crystal; symmetry; system; functional; remark; computed E_g [eV]; experiment
orthorhombic ZrSnHf4O12; No. 23; -; mBJ; -; 6.2; -
trigonal ordered Ga0.5Al0.5N; No. 156; -; PBE0@PBE; -; 4.9; -
B1 cesium chloride (001) surface; -; 13.8 Å film; HSE06@PBE; -; 5.9; bulk CsCl (Pm-3m): band gap 8.3 eV
rhombohedral KGdOSe (11-20) surface; No. 160; 3.8 Å film; DFT-PBE; -; 2.1; -
antifluorite lithium sulfide; No. 225; -; HSE06@PBE; -; 4.3; -
tetragonal WSi2; I4/mmm; (001) surface, 15.6 Å film; DFT-PBE; -; 0.0; WSi2 (hexagonal, P6222): band gap 0.4 eV (film, from temperature dependence of resistivity, resistivity versus temperature)
cubic aluminum nitride; No. 216; -; GW (G₀W₀@PBE); -; 4.8; band gap 5.34 eV (zinc blende, indirect)
InGa3PBiSb2; Cm; -; DFT-PBEsol; -; 0.0; -
cubic lithium antimonide (Li3Sb); No. 221; (111) facet, 4.7 Å film; DFT (LDA); doubtful: the gap is so narrow that the bands may be crossed or inverted; 0.1; Li3Sb (hexagonal, P63/mmc): band gap 1.0 eV (n-type photocathode)
Si3SnGe2; Cm; -; DFT-r2SCAN; -; 0.3; -
MnP-type zirconium monotelluride (100) surface; -; 14.8 Å film; DFT-PBE; -; 0.0; -
Hf2Pd; -; thin film exposing the (100) face, about 8 Å thick, with Au for the outermost Pd; DFT-PBE; -; 0.0; -
trigonal Cd2ZnO3; No. 164; -; r²SCAN+D4; -; 0.3; -
orthorhombic InSn (010) surface; No. 67; 4.6 Å film; DFT-r2SCAN; -; 0.0; bulk InSn (phase not stated): band gap 0 eV (a metal, no gap)
monoclinic Bi2Sb2Se3Te3; No. 8; -; HSE06@PBE; -; 0.3; -
3C-silicon carbide; -; -; HSE06@PBE; -; 2.3; band gap 2.3 eV (β, sphalerite, 298 K)